Calculated properties

Formula & System & Theory & Remark & Result \\
\hline
OH-terminated α-cristobalite SiO$_2$(101) with 4.9 single Si-OH groups per nm² & band of the bend of OH bonded to Si (the higher in wavenumber of 2 such; one mode per cell) at the reacting site after the step O-HfCl3* + N2H4 → O-HfCl2(NHNH2)* + HCl (earlier: HfCl4 binds at O-H and loses Cl as HCl), simulation cell of 1.6 nm² & r2SCAN+rVV10 & not checked against measurements; the product may have lower forms & infrared intensity (per cell, field normal to the surface) 0.2 km/mol \\
glassy InGaZnO$_4$ & O atom (of a hydroxyl; neighbours Zn at 1.99 Å (which has 4 O), In at 2.18 Å (6 O), Zn at 2.31 Å (5 O); H at 0.978 Å; 0.98 Å from the defect) at interstitial H (charge +1; as a hydroxyl; nearest metals Zn at 2.3 Å, In at 2.5 Å, Zn at 2.6 Å, Ga at 2.6 Å and Zn at 2.8 Å) & r2SCAN with a full core hole & such values missed their lab check; a learned potential made the glass & shift of the onset of the O K-edge absorption (relative to the same atom without the defect) 1.63 eV; shift of the centroid of the O K-edge absorption (relative to the same atom without the defect) 0.69 eV \\
O-site vacancy at the (100)-plane 180° domain wall in Pca2₁ orthorhombic HfO$_2$ & with the tetragonal pattern reversed and the polar layers in register, charge +1, defect at (0.25, 0.75, 0.25) of the non-polar parent's cell, 3-fold O site, one defect per 51 Å² of wall, wall moving with oxygen crossing the cation plane & r2SCAN+rVV10 & not checked against measurements & barrier for the same area of wall without the defect 0.097 eV \\